First-principles data

When a Sn atom (in C5H14NOSn; bonded to O, C and N, and to 2 O of the surface) of the adsorbed product of the step O-Sn(iPr)(NMe2)2* + H2O → O-Sn(iPr)(NMe2)(OH)* + HNMe2 (earlier: Sn(iPr)(NMe2)3 binds at O-H and loses NMe2 as HNMe2) on hydroxylated wurtzite ZnO(0001), with 5.6 bridging OH per nm² (coverage 0.92 per nm²) is calculated with r2SCAN+rVV10 (remark: the slab has an unscreened polarization field; the product may have lower forms), the bond length Sn-O is 2.08 Å, the bond length Sn-C is 2.16 Å, the bond length Sn-N is 2.30 Å, the shortest bond length Sn-O (to the surface) is 1.94 Å, the longest bond length Sn-O (to the surface) is 2.20 Å and the height above the adsorbate-free surface's top heavy atom is 1.3 Å.